{"compound": "CdSb2PbO6", "space_group": "#146", "method": "WC", "remark": "doubtful", "hole eff. mass (directional harmonic avg.) [m₀]": 4.021}
{"compound": "AlMnSi", "space_group": "#139", "method": "DFT-HSE06", "remark": "without LO-TO splitting", "highest-frequency Γ mode without LO–TO splitting [cm^-1]": 517}
{"compound": "MgMn3SeTe3", "space_group": "C2", "method": "PET-OMat-S (machine-learned potential)", "Voigt–Reuss–Hill shear modulus [GPa]": 12.34, "Young's modulus (Voigt–Reuss–Hill average) [GPa]": 33.49, "maximum phonon frequency at Γ (simulation cell) [cm^-1]": 258.4, "Poisson's ratio ν_H in the Hill approximation": 0.356, "longitudinal acoustic velocity (polycrystalline average) [km s⁻¹]": 3.571, "polycrystalline transverse sound velocity [km s⁻¹]": 1.687}
{"compound": "WC-type MoC", "system": "+1% isotropic strain within the (0001) plane", "method": "TM", "density of states within about 0.2 eV of the Fermi energy [states/eV per atom]": 0.212, "average Fermi velocity [10⁵ m/s]": 5.587, "energy relative to the unstrained structure [meV/atom]": 4.853, "direction-averaged in-plane stress σ_ip (positive for tension) [GPa]": 7.528}
{"compound": "KAgO2", "space_group": "C2/c", "system": "+1.5% biaxial strain in the (001) plane", "method": "DFT-r2SCAN", "volume per atom [Å^3/atom]": 20.2}
{"compound": "TiAg3LiSeS3", "space_group": "#160", "method": "DFT-r2SCAN", "remark": "doubtful: the cell and its end members may not have kept one structure", "alloy formation enthalpy from the P-43m parent compounds LiAg3TiSe4 and LiAg3TiS4 [meV/atom]": -0.466}
{"compound": "ordered Sc0.5In0.5N", "space_group": "#156", "system": "uniaxial strain ∥ [1-100]: -3%", "method": "DFT-r2SCAN", "calculated lowest direct bandgap [eV]": 1.691}
{"compound": "Mg2TiGa", "space_group": "P4/mmm", "method": "DFT-PBEsol", "softest optical mode frequency at q = 0 (negative if unstable) [cm^-1]": 163.1, "phonon resistivity ρ_ph perpendicular to c at T = 300 K [μΩ cm]": 16.98, "phonon-induced electrical resistivity in the c direction at 300 K [μΩ cm]": 21.33, "electron-phonon coupling strength λ": 0.180, "mean free path of electrons at 300 K [nm]": 9.330}